## cubic Mg₂CO₄ [Fd-3m]
r2SCAN results
calculated lowest direct bandgap: 4.17 eV

## wurtzite ZnS [P6₃mc]
HSE06 results
calculated lowest direct bandgap: 3.50 eV
experimental value: band gap 3.91 eV (2H, 2 K, gap at Gamma)

## cubic Os₂TiSn [Fm-3m]
HSE06 results
calculated lowest direct bandgap: 1.34 eV

## tetragonal Ba₂YHO₃ [P4/nmm]
HSE06 results
calculated lowest direct bandgap: 4.63 eV